At the PBEsol level, Sb substituting for P (4-fold site) in MoP2 in Cmc21 (1 in 24) shows a substitution energy of 1.67 eV.

According to r2SCAN, Ag_Cu in Cu2Ir in P-3m1 (1 out of 18) has a substitution energy of 0.51 eV.

At the SevenNet-0 (machine-learned potential) level, Br_Se in Sn4SeTe3 in Cmmm (1 out of 4) shows a substitution energy of -0.44 eV.

At the PET-OMat-S (machine-learned potential) level, Cu_Zn in Zn2Pd3Hf3 in P63/mcm (1 out of 8) shows a substitution energy of 0.41 eV.